Calculated properties

crystal & symmetry & functional & remark & excess enthalpy over a mechanical mixture of I4/mcm Zr$_2$Ge and I4/mcm Ti$_2$Ge [meV atom⁻¹] \\
\hline
orthorhombic ordered Zr$_{1.5}$Ti$_{0.5}$Ge & Fmm2 & AM05 & doubtful: it includes the strain energy of another functional's geometry & 28.98 \\